Computed values

## (101)-oriented alpha-cristobalite SiO₂ with 4.9 Q3 Si-OH surface sites per nm², band of the bend of OH bonded to Si (mixed with the motion of the slab's own bonds; Si-O stretch of OH bonded to Si; 2 modes per cell) at the reacting site before the step O-H* + InMe3 → O-InMe2* + CH4, 1.6 nm² cell
rev-vdW-DF2 results
remark: not checked against measurements
per-cell infrared absorption intensity for light polarized normal to the surface: 11 km/mol

## dimerized Si(100) slab (2×1 reconstruction, one terminal H per dimer atom), band of the Si-Si stretch of Si bonded to C, two O and Si (mixed with the motion of the slab's own bonds; one mode per cell) at the reacting site after the step Si-H* + Si(nPr)(OMe)3 → Si-Si(nPr)(OMe)2* + MeOH, 1.2 nm² cell
rev-vdW-DF2 results
remark: not checked against measurements; the product may have lower forms
per-cell infrared absorption intensity for light polarized normal to the surface: 9.0 km/mol